With r2SCAN+U, we obtain for MgCo7B16O32 (C2) a largest atomic moment of 2.63 μB, a magnetisation of 0.08 T and a lead of parallel spins over the best other order of -5 meV per magnetic atom. With DFT (r2SCAN), we obtain for CoBe31O32 (Fmm2) (remark: the magnetic order is undecided) a largest atomic moment of 2.33 μB, a magnetisation of 0.08 T and a lead of parallel spins over the best other order of 0.0 meV per magnetic atom. Calculations on HgAg2SiSeS3 (Pc) with DD-r2SCANH with spin-orbit coupling yield an excess of the least direct gap over the band gap by DD-r2SCANH of 0.00 eV. Calculations on WSr3O6 (R-3) with r2SCAN+rVV10 yield a net magnetic moment of 0.00 μB/atom. Calculations on ScNbN2 (R-3m) with DFT (r2SCAN) yield a shear modulus of 164 GPa and a Young's modulus of 409 GPa. When NaSbO3 (R-3) is measured, the band gap is 3.6 eV (ilmenite). With G0W0 with spin-orbit coupling, we obtain for ilmenite NaSbO3 (R-3) a theoretical band gap of 5.72 eV. Calculations on the (001) surface plane of Ti2Sm2O5S2 (I4/mmm) with r2SCAN+rVV10 (remark: 4f levels left out) yield a semilocal electron affinity of 5.27 eV and a semilocal ionisation energy of 6.44 eV. Calculations on Zn2Cu14Pt40Si8C (Cm) (without spin polarization) with DFT (r2SCAN) yield a volume of 14.1 Å³/atom. With DFT (r2SCAN), we obtain for the (112) surface plane of NbYN2 (Pnma) a work function of 3.59 eV. Calculations on the (11-21) surface plane of ReTiB (P-62m) with DFT (r2SCAN) yield a surface energy of 2.87 J/m2. With DFT (r2SCAN), we obtain for In8Ba8O19 (Cm) a density of 6.34 g/cm³, an energy above competing phases of 15 meV/atom and a cohesive energy of 4.84 eV/atom. Calculations on ScAgO2 (R-3m) with DFT (r2SCAN) yield a volume of 12.5 Å³/atom. Calculations on Ta5Ge3B (P63/mcm) with DFT-LDA yield a net magnetic moment of 0.00 μB/atom. Calculations on BaLaO (P4/nmm) with a learned potential, on slabs that it relaxed and DFT didn't yield a mean surface energy of the equilibrium shape, from slabs that a learned potential relaxed and DFT didn't of 0.51 J/m², a share of the equilibrium shape on its main form of face, from slabs that a learned potential relaxed and DFT didn't of 61 %, a flatness of the equilibrium shape, from slabs that a learned potential relaxed and DFT didn't of 1.331, an elongation of the equilibrium shape, from slabs that a learned potential relaxed and DFT didn't of 1 and a sphericity of the equilibrium shape, from slabs that a learned potential relaxed and DFT didn't of 0.92. Calculations on BaZr(AsO4)2 (C2/m) with derived from HSE06, and from the study of self-trapping (r2SCAN, with the carrier's self-interaction removed), with any spin-orbit correction yield a theoretical band gap, with any spin-orbit shift, less the depth of the self-trapped hole's level of 2.94 eV. With the study of a defect in HSE06 (with r2SCAN's lattice and size correction), we obtain for Lu incorporated on the Sr sublattice in Al2SrS4 (Fddd) a defect's donor level by HSE06, below the conduction-band bottom of 0.90 eV, a defect's acceptor level by HSE06, above the valence-band top of 3.91 eV and a defect's deepest level by HSE06, from the nearer band edge of 0.90 eV. With DFT (r2SCAN), we obtain for Ga2CoFe5 (Pbam) a largest atomic moment of 2.72 μB, a magnetisation of 1.72 T, a size of the spin polarisation at Fermi level of 1 % and a lead of parallel spins over the best other order of 135 meV per magnetic atom. With hybrid DFT (HSE06), we obtain for GaZn3YBaO7 (P6_3mc) a theoretical least direct gap of 4.02 eV. Calculations on Ta2MgSr3O9 (P-3m1) with hybrid DFT (HSE06) yield a volume of 12.8 Å³/atom. With DFT (r2SCAN), we obtain for GaSc7Mg48Li8O64 (I4/mmm) a formation energy of -3.01 eV/atom. Calculations on Zn5Mn (P-62m) (elements: metals) with DFT (r2SCAN) yield an energy of the cheapest swap of two unlike atoms of -0.04 eV. With RPBE, we obtain for the (201) surface plane of CoFe2B2 (P4/mbm) (remark: on (201), S next to Co and Fe, H to Fe, at a higher saddle than the lowest, with the bond at 1.56 Å) a transition-state energy for splitting H2S in RPBE of 0.07 eV. Calculations on AlGeO3 (P-31m) with hybrid DFT (HSE06) yield a theoretical least direct gap of 5.09 eV. With hybrid DFT (HSE06), we obtain for Mn2TaSe6 (C2/m) a theoretical band gap of 0.00 eV. Calculations on the (01-12) surface of kagome Fe3Sn2 (R-3m) with DFT (r2SCAN) (remark: perhaps lowered by a distortion) yield a surface energy of 1.12 J/m2. Calculations on Ti2Si (I4/mcm) with DFT (PBEsol) yield a volume of 15.1 Å³/atom. With r2SCANh, we obtain for Ti5ZrMg4O16 (Cm) a theoretical band gap of 4.07 eV. With DFT (r2SCAN), we obtain for CuCo8 (I4/mmm) a formation energy of 0.05 eV/atom. With r2SCAN+rVV10, we obtain for ordered InTe0.5S2.5 (P1) a bulk modulus of 22 GPa. Calculations on Ta5Si3N (P6_3/mcm) with DFT (r2SCAN) yield an elongation of the equilibrium shape of 1, a flatness of the equilibrium shape of 1.15, a share of the equilibrium shape on its main form of face of 41 %, a mean surface energy of the equilibrium shape of 2.289 J/m², a formation energy of a 5 nm particle of -0.497 eV per atom and a sphericity of the equilibrium shape of 0.97. Calculations on the (110) surface plane of YCa8 (I4/mmm) with DFT (r2SCAN) yield a surface energy of 0.45 J/m2. With hybrid DFT (HSE06), we obtain for ordered ZnTe0.875Se0.125 (F-43m) a complexity factor of the holes in HSE06 of 2.0, a hole mass in HSE06, in the lightest direction of 0.47 mₑ, a hole mass in HSE06, in the heaviest direction of 0.47 mₑ, a least vertical distance from the holes' band to the next, near its edge, in HSE06 of 0.00 eV, an assured complexity factor of the holes in HSE06 of 2.0 and an assured density-of-states mass of the holes in HSE06 of 0.74 mₑ.